Calculated properties

| Formula | System | Theory | Remark | Infrared band strength per cell for out-of-plane polarisation [km/mol] |
|---|---|---|---|---|
| hydroxylated (101) face of α-cristobalite SiO2 with 4.9 OH nm⁻² present as single silanols | band of the umbrella of CH3 bonded to Si (3 modes per cell) at the reacting site before the step O-SiMe3* + Sn(NMe2)4 → O-Sn(NMe2)3* + SiMe3(NMe2) (earlier: SiMe3(NMe2) binds at O-H and loses NMe2 as HNMe2), 1.6 nm² surface cell | r2SCAN+rVV10 | not checked against measurements | 18 |